HoFeAl5 (P4/mmm), (001) surface plane by r2SCAN => E_surf 1.36 J m⁻²
Fe3Co4Ge (P4/mmm), (001) surface plane by r2SCAN => E_surf 2.38 J m⁻²
Ag2HgSiTeS3 (Cm), (111) surface by r2SCAN+rVV10 => E_surf 0.41 J m⁻²
BaSrSiO4 (P21/m), (10-1) surface plane by r2SCAN => E_surf 0.49 J m⁻²
InSiS3 (P1), (1-10) surface plane by r2SCAN => E_surf 0.44 J m⁻²
HfMnSb2 (P-3m1), (01-11) surface by PBEsol => E_surf 0.78 J m⁻²
Ti6PtSb (Pm-3), (211) surface plane by r2SCAN => E_surf 1.99 J m⁻²
MgCl6 (P-1), (011) surface plane by r2SCAN => E_surf 0.09 J m⁻²
C22H4O2F8 (P-1), (1-10) surface plane by r2SCAN+rVV10 => E_surf 0.19 J m⁻²
Ba3SnN (P63/mmc), (10-10) surface plane by r2SCAN+rVV10 => E_surf 0.48 J m⁻²
Y4Si3 (I-43d), (111) surface plane by r2SCAN => E_surf 1.42 J m⁻²
Hf2TiN2 (C2/m), (101) surface plane by r2SCAN => E_surf 2.02 J m⁻²
Ba3SrSb2O9 (P-1), (101) surface plane by r2SCAN (remark: perhaps lowered by a distortion) => E_surf 1.03 J m⁻²
eta-Hf3N2 (R-3m), (01-18) surface plane by r2SCAN => E_surf 2.22 J m⁻²
CoGa2 (P4/mmm), (111) surface plane, no spin by r2SCAN+rVV10 => E_surf 1.56 J m⁻²
beta-BiI, (001) surface plane by r2SCAN+rVV10 => E_surf 0.14 J m⁻²
CdZnMnTe3 (Imm2), (010) surface plane by r2SCAN => E_surf 0.33 J m⁻²
Rb2LiMnH6 (P-3m1), (10-10) surface plane by r2SCAN => E_surf 0.24 J m⁻²
Sc3Ga5O12 (Ia-3d), (100) surface plane by r2SCAN => E_surf 1.51 J m⁻²
CePd2Sn2 (P21/m), (001) surface plane by r2SCAN => E_surf 1.23 J m⁻²
Mg2Ru2O7 (I4122), (100) surface plane by r2SCAN => E_surf 1.27 J m⁻²
Mo3Mn3B8 (Pmm2), (015) surface by r2SCAN => E_surf 2.21 J m⁻²
RaPd3P2 (C2/m), (40-1) surface plane by r2SCAN => E_surf 0.66 J m⁻²
FeCuZn (P4/nmm), (102) surface plane by r2SCAN => E_surf 1.73 J m⁻²